Simulation summary

Formula & Symmetry & Case & Functional & PBE0 band gap with 17% exact exchange [eV] & lab value \\
\hline
NaInS2 & R-3m & share: 17 & PBE0 with 17% exact exchange & 2.97 & band gap = 2.3 eV \\